Computed values

Calculations on an adsorbed Pt monomer on Au(111) stretched biaxially by 3% with r²SCAN+rVV10 yield a d(ad–Au), shortest, most stable site of 2.57 angstrom, a perpendicular height over the clean surface's highest atom, in the most favorable site of 1.64 angstrom, a q$_{Bader}$ at the most stable adsorption site of -0.16 e, an adatom spin moment magnitude (Hirshfeld) at the preferred adsorption site of 0.00 μB and an energy cost of moving from the fcc to the hcp hollow of 0.144 eV.